ordered Ta₁.₇₅Nb₀.₂₅N in P3m1, neutral vacancy on the Ta sublattice (site 2 of 7), supercell size: 48 atoms, reference: pure elements; r2SCAN meta-GGA; ΔEf 2.59 eV
Al3 Ge2 Hf3 Pt1 in P31m, neutral vacancy on the Hf sublattice, supercell size: 27 atoms, reference: pure elements; HSE06 hybrid DFT (remark: doubtful: it includes the strain energy of another functional's geometry); ΔEf 1.40 eV
Br1 Cl2 I1 Mn2 in Cm, neutral vacancy on the Cl sublattice (site 2 of 2), supercell size: 24 atoms, reference: pure elements; r2SCAN meta-GGA (remark: doubtful: it includes the strain energy of another functional's geometry); ΔEf 3.98 eV
Se5 Sr1 Y4 in R3̄m, neutral vacancy on the Y sublattice (site 1 of 2), supercell size: 30 atoms, reference: pure elements; TM (remark: doubtful: it includes the strain energy of another functional's geometry); ΔEf 1.03 eV
Hf2 N1 Ta1 Ti1 in P4/mmm, neutral Ta antisite on the Ti site, supercell size: 30 atoms, reference: pure elements; r2SCAN+SOC; ΔEf 0.49 eV
NbWMo2 in P4/mmm, neutral Mo-on-Nb antisite, 32-atom cell, from the pure elements; r2SCAN-L (remark: doubtful: it includes the strain energy of another functional's geometry); ΔEf 0.24 eV
Cu1 Mg3 Si2 Y3 in P6̄2m, neutral Cu antisite on the Y site, supercell size: 27 atoms, reference: pure elements; PET-OMAD-S (machine-learned potential); ΔEf 2.77 eV
Cl5 Cs2 Ir1 O1 in Cmcm, neutral vacancy on the Ir sublattice, supercell size: 36 atoms, reference: pure elements; DFT (PBEsol); ΔEf 4.86 eV
Sb5 Se1 Y6 in C2/m, neutral interstitial N atom, supercell size: 36 atoms, reference: pure elements; DFT-LDA (remark: doubtful: it includes the strain energy of another functional's geometry); ΔEf -0.39 eV
Al2 Ba1 Ga2 Sr1 in P4mm, neutral vacancy on the Ga sublattice (site 2 of 2), supercell size: 24 atoms, reference: pure elements; PET-OMat-S (machine-learned potential); ΔEf 1.62 eV
Al4 Fe3 in C2/m, neutral interstitial C atom, supercell size: 42 atoms, chemical potential limit: Al-rich; r2SCAN meta-GGA (remark: doubtful: it includes the strain energy of another functional's geometry); ΔEf 1.91 eV
Cd4 Mg2 Se7 Zn1 in R3m, neutral vacancy on the Se sublattice (site 4 of 7), supercell size: 42 atoms, reference: pure elements; r2SCAN meta-GGA; ΔEf 3.13 eV